When Cd_{In} (next to 3 Ag and 9 In) in SnIn4Ag3 (P3m1) (1 in 16) is calculated with MACE-MPA-0 (machine-learned potential), the substitution energy is -0.05 eV.